First-principles data

Calculations on the Au_Cr defect in B1 CrN (1 in 16) with DFT (r2SCAN) (remark: not the ground state) yield a unit-cell parameter a of 4.218 Å, an average of the 6 shortest interatomic distances from the doping site of 2.235 Å and a relative variation of the volume per atom of 2.604 %.
Calculations on S substituting for Se (next to 2 Ti and 1 Zr) in ZrTiSe4 [P2/m] (1 in 16) with r2SCAN+D3(BJ) yield a unit-cell parameter a of 6.077 Å, a lattice parameter b of 3.660 Å, a lattice parameter c of 6.346 Å, an average of the 3 shortest interatomic distances from the doping site of 2.475 Å and a relative variation of the volume per atom of -0.651 %.
Calculations on the Sb_Ta defect in L12 TaCo3 [Pm-3m, No. 221] (1 in 8) with DFT (r2SCAN) yield a unit-cell parameter a of 3.606 Å, an average of the 12 shortest interatomic distances from the doping site of 2.572 Å and a relative variation of the volume per atom of 0.498 %.
With DFT (r2SCAN), we obtain for the Ag_Zn defect (site 4 of 4) in MgCdZn4Te6 [P3m1, No. 156] (1 in 12) a unit-cell parameter a of 4.416 Å, a lattice parameter c of 21.74 Å, an average of the 4 shortest interatomic distances from the doping site of 2.767 Å and a relative variation of the volume per atom of 0.366 %.